Simulation summary

Task: estimate the r²SCAN result for a Ga atom (bonded to 4 O; 2.73 Å from the defect) at interstitial H (charge -1; as a hydroxyl; nearest metals Zn at 2.4 Å, Ga at 2.5 Å, Ga at 2.7 Å, Zn at 2.9 Å and Zn at 2.9 Å) in non-crystalline InGaZnO4 (remark: such values missed their lab check; a learned potential made the glass; it may ionize in a larger cell; metals trap two of the electrons, and in HSE06 such forms are almost never as stable as charge +1).
Answer: C_Q (e²qQ/h) of ⁷¹Ga 16.4 MHz and EFG asymmetry parameter η 0.73